Calculated properties

1. amorphous InGaZnO₄ with a low mass density of 4.75 g cm⁻³, O vacancy with one H 3.1 Å away (charge 0; as H on metal; the missing O was bonded to 1 In, 1 Ga and 1 Zn; the metals nearest to the vacant site are In at 1.7 Å, Zn at 2.2 Å, Zn at 3.2 Å, In at 3.4 Å and Ga at 3.4 Å): LAK on r2SCAN geometries (remark: not checked against measurements; a learned potential made the glass; this form is never the stable one in HSE06) standard deviation of the whole ESR pattern from In, Ga and H hyperfine splittings 579.0 mT, standard deviation of the whole ESR pattern from In, Ga and H hyperfine splittings (without the nucleus that adds most) 12.3 mT, participation ratio of the spin (as a share of a cell of about 170 atoms) 0.026
2. a-In-Ga-O (cation ratio In:Ga = 1:1), O vacancy (charge +1; the missing O was bonded to 1 In and 2 Ga; nearest metals Ga at 1.6 Å, In at 2.1 Å, Ga at 2.8 Å, In at 3.4 Å and Ga at 3.5 Å): DFT-r2SCAN (remark: not checked against measurements; a learned potential made the glass) standard deviation of the whole ESR pattern from In, Ga and H hyperfine splittings 107.3 mT, standard deviation of the whole ESR pattern from In, Ga and H hyperfine splittings (without the nucleus that adds most) 60.5 mT, participation ratio of the spin (as a share of a cell of about 180 atoms) 0.045
3. a-In-Ga-O (cation ratio In:Ga = 1:5), O vacancy holding one H (charge 0; as H on metal; the missing O was bonded to 3 Ga; nearest metals Ga at 2.1 Å, Ga at 2.3 Å, Ga at 2.5 Å, Ga at 3.2 Å and In at 3.4 Å): HSE06 on r2SCAN geometries (remark: not checked against measurements; a learned potential made the glass; this form is never the stable one in HSE06) standard deviation of the whole ESR pattern from In, Ga and H hyperfine splittings 110.6 mT, standard deviation of the whole ESR pattern from In, Ga and H hyperfine splittings (without the nucleus that adds most) 12.7 mT, participation ratio of the spin (as a share of a cell of about 180 atoms) 0.028
4. a-InGaZnO (In:Ga:Zn = 4:1:1), O vacancy with one H 2.9 Å away (charge 0; as H on metal; the missing O was bonded to 3 In and 1 Zn; the metals nearest to the vacant site are In at 2.1 Å, In at 2.2 Å, Zn at 2.3 Å, In at 2.3 Å and In at 3.6 Å): HSE06 on r2SCAN geometries (remark: not checked against measurements; a learned potential made the glass; it may ionize in a larger cell; this form is never the stable one in HSE06) standard deviation of the whole ESR pattern from In, Ga and H hyperfine splittings 319.4 mT, standard deviation of the whole ESR pattern from In, Ga and H hyperfine splittings (without the nucleus that adds most) 56.0 mT, participation ratio of the spin (as a share of a cell of about 170 atoms) 0.060